| Compound | Case | Theory | Remark | Result |
|---|---|---|---|---|
| La2O3(0001) (hexagonal, hydroxylated, 10.0 OH/nm²) | surface O atom (bonded to H and 3 La, and to Al of the adsorbate; 0.1 Å above the adsorbate-free surface's top heavy atom) beside the adsorbed product of the step O-H* + O-AlMeCl* → (O)2AlCl* + CH4 (earlier: AlMe2Cl monomer binds at O-H and loses Me as CH4), θ = 0.83 nm⁻² | r2SCAN ΔSCF on r2SCAN+rVV10 geometries | its lab check passed, but had no case like this; one of several forms of this termination; the surface is metastable, as it has a lower form; the substrate's O line converged slowly; the product may have lower forms | initial-state part of the O 1s shift (relative to the substrate's own line) 1.66 eV |
| diffusion of the Si vacancy along the coincidence interface of tetragonal WSi2(110) with Si-terminated 3C-SiC(111) | 4:9 coincidence cell, rotation angle 0.2°, SiC strained by -1.7% and -2.5% | PBEsol | the same calculation in r2SCAN missed its lab check; an idealized interface | segregation energy from the same defect in bulk WSi2 (negative if bound) 0.20 eV |
| additional H atom in a-W4N | averaged over cells, tunneling neglected | RPBE + harmonic transition-state theory on rescaled r2SCAN geometries and vibrations | not checked against measurements; for H in metallic glasses such barriers are mostly above the measured ones; a learned potential made the glass; may be off by several orders of magnitude | log10 of the diffusivity in m²/s (25 °C) -22.0; log10 of the diffusivity in m²/s (100 °C) -18.9; log10 of the diffusivity in m²/s (400 °C) -13.4 |
| amorphous In-Ga oxide (In:Ga = 1:5) | O atom (bonded to 3 Ga; 2.61 Å from the defect) at interstitial H (charge -1; as H on metal; nearest metals Ga at 1.5 Å, Ga at 2.7 Å, Ga at 2.8 Å, Ga at 2.9 Å and Ga at 3.1 Å) | r²SCAN | such values missed their lab check; a learned potential made the glass; usually not the lowest form at this charge | quadrupole coupling C_Q of ¹⁷O 5.99 MHz; field-gradient asymmetry η 0.18 |